Calculated properties

Formula & Case & Theory & Remark & Result \\
\hline
CH3C(CH2)N_ads → CH3C(CH)N_ads + H_ads on silicon-terminated Mo3Si(110) & - & optB88-vdW//rev-vdW-DF2 & not checked against measurements & reaction energy for separately adsorbed reactants and products 0.18 eV \\
the reaction CH2CHO* + O* → CH2CO* + OH* on Ru(0001) & - & r2SCAN+rVV10//rev-vdW-DF2 & not checked against measurements & reaction energy for separately adsorbed reactants and products 0.49 eV \\
TiN(111) covered by a complete O layer continuing the N sublattice, with H on one third of the O atoms & reaction OH* + Hacac → acac* + H2O (Hacac = acetylacetone (enol)), slab cell with a surface area of 0.93 nm² & RPBE//r2SCAN+rVV10 & not checked against measurements & adsorbed-product state energy with respect to the isolated reactants 1.39 eV; ΔE_rxn (separated reactants → separated products) 1.75 eV; energy of desorption of the volatile product 0.37 eV \\
(111) surface of silicon with one H atop every top-layer Si atom & etch step (*Si)3SiH + Cl2(g) → (*Si)2SiHCl + *SiCl (Cl2 breaking the Si-Si back bond), A = 1.15 nm² per surface cell & r2SCAN+rVV10 & not checked against measurements; a ligand bridges two atoms, which the equation doesn't show; other bonds change too & reaction energy relative to the separated reactants -0.61 eV \\